Calculated properties

r²SCAN+rVV10 predicts that Mg<sub>5</sub>ZnTe<sub>6</sub> in #162 (under uniaxial strain of +2% in the [0001] direction, other dimensions fixed) has an energy relative to the unstrained cell of 3.217 meV/atom and a uniaxial stress, positive in tension of 1.991 GPa.

PBEsol gives Ba<sub>6</sub>Se<sub>3</sub>TeS<sub>2</sub> in #12 (-2% equibiaxial strain in (001)) an energy relative to the unstrained cell of 7.418 meV/atom and a mean in-plane stress, positive in tension of -1.745 GPa.

PET-OMat-S (machine-learned potential) gives Ga<sub>2</sub>AlP<sub>3</sub> in #119 (-0.75% equibiaxial strain in (001)) an energy relative to the unstrained cell of 0.963 meV/atom and a mean in-plane stress, positive in tension of -0.993 GPa.

r2SCAN gives CuHg<sub>2</sub>GaSe<sub>4</sub> in #82 (applied [110]–[001] shear of +1.5%) an energy relative to the unstrained cell of 0.515 meV/atom and a shear stress of 0.436 GPa.

r2SCAN predicts that GaAlBP<sub>3</sub> in #156 (+0.75% equibiaxial strain in (0001)) has an energy relative to the unstrained cell of 1.274 meV/atom and a mean in-plane stress, positive in tension of 1.587 GPa.

PBEsol gives Cu<sub>4</sub>TiTe<sub>4</sub> in #121 (+0.75% [110] uniaxial strain) an energy relative to the unstrained cell of 0.327 meV/atom and a uniaxial stress, positive in tension of 0.609 GPa.

SevenNet-0 (machine-learned potential) gives ordered NbNiSi<sub>0.25</sub>Ge<sub>0.75</sub> in #107 (under uniaxial strain of +1.5% in the [110] direction, other dimensions fixed) an energy relative to the unstrained cell of 2.074 meV/atom and a uniaxial stress, positive in tension of 3.043 GPa.

PBEsol predicts that MgZn<sub>2</sub>N<sub>2</sub> in #164 (+2% equibiaxial strain in (0001), other strain components zero) has an energy relative to the unstrained cell of 8.121 meV/atom and a mean in-plane stress, positive in tension of 6.771 GPa.

r2SCAN gives Mg3NSb in Pm-3m (-1.6% biaxial strain in the (001) plane) an energy relative to the unstrained cell of 4.996 meV/atom and a mean in-plane stress, positive in tension of -3.104 GPa.

vdW-DF gives thortveitite-type In<sub>2</sub>Ge<sub>2</sub>O<sub>7</sub> in #12 (+0.5% equibiaxial strain in (001)) an energy relative to the unstrained cell of 0.312 meV/atom and a mean in-plane stress, positive in tension of 0.682 GPa.

r²SCAN+D3(BJ)-ATM predicts that Sb4S3SeTe2 in R3m (+3.6% shear strain between [11-20] and [1-100]) has an energy relative to the unstrained cell of 2.642 meV/atom and a shear stress of 0.849 GPa.

r2SCAN predicts that orthorhombic BaSi<sub>2</sub> in #62 (-1% [010] uniaxial strain) has an energy relative to the unstrained cell of 0.500 meV/atom and a uniaxial stress, positive in tension of -0.537 GPa.

Tersoff (force field) gives Si<sub>3</sub>C in #31 (-1.5% equibiaxial strain in (100), other strain components zero) an energy relative to the unstrained cell of 7.830 meV/atom and a mean in-plane stress, positive in tension of -6.031 GPa.

r2SCAN gives Mg<sub>2</sub>CdZn<sub>3</sub>Te<sub>6</sub> in #156 (+0.8% equibiaxial strain in (0001)) an energy relative to the unstrained cell of 1.023 meV/atom and a mean in-plane stress, positive in tension of 0.644 GPa.

BEEF-vdW predicts that CsCaP in #129 (+1% equibiaxial strain in (001)) has an energy relative to the unstrained cell of 0.899 meV/atom and a mean in-plane stress, positive in tension of 0.407 GPa.

r2SCAN predicts that CaCu<sub>2</sub>SiS<sub>4</sub> in #121 (+1.6% [100] uniaxial strain) has an energy relative to the unstrained cell of 0.716 meV/atom and a uniaxial stress, positive in tension of 0.753 GPa.

PET-OMAD-S (machine-learned potential) predicts that CsRbLiRhBr6 in P3m1 (+3% biaxial strain in the (11-20) plane) has an energy relative to the unstrained cell of 3.633 meV/atom and a mean in-plane stress, positive in tension of 0.593 GPa.

r2SCAN gives Zr3GeO8 in I-42m (-1% biaxial strain in the (110) plane) an energy relative to the unstrained cell of 2.552 meV/atom and a mean in-plane stress, positive in tension of -3.777 GPa.

r²SCAN+D3(BJ) predicts that ordered Zr<sub>0.5</sub>Ti<sub>0.5</sub>Te<sub>2</sub> in #10 (-2% [001] uniaxial strain) has an energy relative to the unstrained cell of 2.843 meV/atom and a uniaxial stress, positive in tension of -1.593 GPa.

r²SCAN+D3(BJ) predicts that wurtzite CdS in P63mc (+3% uniaxial strain along [0001], other dimensions held) has an energy relative to the unstrained cell of 6.376 meV/atom and a uniaxial stress, positive in tension of 2.808 GPa.

PBEsol gives GeSi<sub>2</sub> in #141 (+1.6% equibiaxial strain in (001)) an energy relative to the unstrained cell of 5.059 meV/atom and a mean in-plane stress, positive in tension of 2.387 GPa.

HSE03 gives CaMo<sub>2</sub>O<sub>5</sub> in #11 (+1.5% equibiaxial strain in (100)) an energy relative to the unstrained cell of 4.766 meV/atom and a mean in-plane stress, positive in tension of 3.778 GPa.

MACE-MPA-0 (machine-learned potential) predicts that Li<sub>5</sub>CuO<sub>4</sub> in #12 (-1.5% equibiaxial strain in (100), other strain components zero) has an energy relative to the unstrained cell of 2.775 meV/atom and a mean in-plane stress, positive in tension of -3.027 GPa.

r2SCAN predicts that Be4Te3Se in Amm2 (+3% biaxial strain in the (010) plane) has an energy relative to the unstrained cell of 12.57 meV/atom and a mean in-plane stress, positive in tension of 2.928 GPa.